First-principles data

crystal & space group & case & theory & E(ε) − E(0) [meV/atom] & applied uniaxial stress (σ > 0 for tension) [GPa] \\
\hline
AlB2-type MgB2 & P6/mmm & +0.8% uniaxial strain along [0001] & CHGNet 0.3.0 (machine-learned potential) & 0.530 & 2.190 \\